DFT results

compound	symmetry	theory	formation energy [eV per atom]
Mn2Ti3N3	I4/mmm	r2SCAN	-1.40
NaZnAl2N3	Pmn21	r2SCAN	-0.88